We ran DFT-r2SCAN on In₄Pd₅Zr(110) (P4/mmm) (4.7 Å thin film) and found that its surface energy per unit area is 0.93 J m⁻².
We ran DFT-HSE06 on the (100) surface of Ba2CdB2O6 (C2/m) (4.2 Å film) and found that its surface energy per unit area is 0.73 J m⁻².
We ran HSE12s on Br₂Li₄NNa(11-20) (R-3m) (9.5 Å thin film) (remark: doubtful: it includes the strain energy of another functional's geometry) and found that its surface energy per unit area is 0.30 J m⁻².
We ran DFT-PBEsol on the (10-11) surface of Y3Pd3Ag2 (P63/mcm) (4.4 Å film) and found that its surface energy per unit area is 1.21 J m⁻².
When Cu₄GaY₅(110) (P4/mmm) (9.7 Å thin film) is calculated with DFT (LDA) (remark: doubtful: it includes the strain energy of another functional's geometry), the surface energy per unit area is 1.28 J m⁻².
When Cl₄CsCu₂Tl(010) (I222) (11.9 Å thin film) is calculated with DFT-HSE06, the surface energy per unit area is 0.07 J m⁻².
We ran DFT-r2SCAN on the (100) surface of Pb2SSe (Pmn21) (6.4 Å film) and found that its surface energy per unit area is 0.48 J m⁻².
When the (101) surface of PtCuGa4 (P4/mmm) (13.5 Å film) is calculated with HISS+SOC (remark: doubtful: it includes the strain energy of another functional's geometry), the surface energy per unit area is 1.05 J m⁻².
When Ge₂LaPd₄(001) (P4₂/mnm) (9.8 Å thin film) is calculated with DFT-PBEsol, the surface energy per unit area is 1.58 J m⁻².
We ran DFT (LDA) on the (101) surface of U3Si (I4/mcm) (7.3 Å film) (remark: doubtful: it includes the strain energy of another functional's geometry) and found that its surface energy per unit area is 2.07 J m⁻².
When O₃Pb₂(001) (P2₁/c) (10.8 Å thin film) is calculated with DFT-PBEsol, the surface energy per unit area is 0.69 J m⁻².
We ran SCAN+rVV10 on B₂Co₂Mg(100) (I4/mmm) (6.9 Å thin film) (remark: doubtful: it includes the strain energy of another functional's geometry) and found that its surface energy per unit area is 2.91 J m⁻².
When Hf₂N₄TiV(11-20) (R-3m) (4.6 Å thin film) is calculated with DFT-r2SCAN, the surface energy per unit area is 2.91 J m⁻².
We ran r2SCAN+SOC on Sc₂SeSi(11-20) (R-3m) (7.6 Å thin film) and found that its surface energy per unit area is 1.33 J m⁻².
When ordered Pb₂CdSe₂.₅Te₀.₅(10-10) (P-3m1) (7.4 Å thin film) is calculated with DFT-r2SCAN, the surface energy per unit area is 0.40 J m⁻².
When the (11-20) surface of Pb3CdS2Se2 (R-3m) (6.2 Å film) is calculated with HISS+SOC (remark: doubtful: it includes the strain energy of another functional's geometry), the surface energy per unit area is 0.38 J m⁻².
When the (110) surface of Pd2AuZn (Fm-3m) (6.6 Å film) is calculated with DFT-PBEsol, the surface energy per unit area is 1.39 J m⁻².
We ran DFT-PBEsol on Ir₅Sc₄Ti(110) (P4/mmm) (8.7 Å thin film) and found that its surface energy per unit area is 2.09 J m⁻².
When CoCu₂Zr(100) (I4/mmm) (7.2 Å thin film) is calculated with DFT (LDA) (remark: doubtful: it includes the strain energy of another functional's geometry), the surface energy per unit area is 2.41 J m⁻².
We ran DFT-r2SCAN on B₂Ga₂InSb₅(11-20) (R3m) (4.1 Å thin film) and found that its surface energy per unit area is 0.33 J m⁻².
We ran DFT-r2SCAN on the (11-20) surface of VMo3Ga2C2 (P3m1) (6.0 Å film) and found that its surface energy per unit area is 2.48 J m⁻².
When CoLaSb₂(100) (P4/nmm) (6.5 Å thin film) is calculated with PET-OMat-S (machine-learned potential), the surface energy per unit area is 0.75 J m⁻².
We ran DFT-r2SCAN on B₂BaIrRh(100) (I-4m2) (7.8 Å thin film) and found that its surface energy per unit area is 1.55 J m⁻².
When F₆MgPb(11-20) (R-3) (10.6 Å thin film) is calculated with DFT-r2SCAN, the surface energy per unit area is 0.72 J m⁻².